Tl₃AsSe₃ (thallium arsenic selenide) (R3m), neutral Tl self-interstitial (Tlᵢ), relative to the pure elements, supercell of 28 atoms; r2SCAN meta-GGA; energy of formation 0.94 eV
Al₂GaAs₃ (100) (I-4m2), thickness t = 4.1 Å; HSE06@PBE; ionization potential 5.92 eV
Ge₄S₃Se₅ (C2); PET-OMat-S (machine-learned potential) (remark: without LO-TO splitting); highest phonon wavenumber at q = 0 (without LO–TO splitting) 364 cm-1
TiO₂ (titanium dioxide) (P6₂22), (11-20) slab, thickness t = 6.7 Å; DFT (PBE); EA 4.16 eV; vs observed: TiO2 (phase not stated): electron affinity 3.9 eV
Al₂TiZrSb₂ (F222), neutral vacant Zr site (Va(Zr)), supercell size: 36 atoms; DFT (PBE); average nearest-neighbor outward relaxation at the defect site -0.057 Å; maximum displacement of a host atom from its unrelaxed position 0.148 Å
NbSiC₂ (P6₃mc), neutral vacant C site (Va(C)) (next to 3 Nb and 1 Si), relative to the pure elements, supercell of 32 atoms; DFT (PBE); energy of formation 0.72 eV
Co3NiSi8 (Cmmm), neutral Co vacancy (site 1 of 2), 24-atom cell, from the pure elements; AM05 (remark: doubtful: it includes the strain energy of another functional's geometry); energy of formation 2.92 eV
V₅B₂Pb (I4/mcm); LAK; mean density of states in a window of roughly ±0.4 eV centred on EF 0.561 states/eV per atom
Ni₃W₂Si (10-10) (P6₃/mmc), thickness t = 4.1 Å; DFT (PBE); WF 4.51 eV
NiTaSi (F-43m), neutral Si antisite on the Ni site (Si(Ni)), supercell size: 24 atoms; DFT (PBEsol); average nearest-neighbor outward relaxation at the defect site 0.007 Å; maximum displacement of a host atom from its unrelaxed position 0.033 Å
SnSiO₄ (C222₁), neutral H interstitial (Hᵢ), supercell size: 24 atoms; SCAN; M_tot per cell 1 μB; maximum spin magnetic moment on a single atom 0.418 μB
GaAl2As2Sb (P3m1), (11-20) surface, 6.2 Å film; PET-OMat-S+D3(BJ) (machine-learned potential); surface energy σ 0.80 J/m²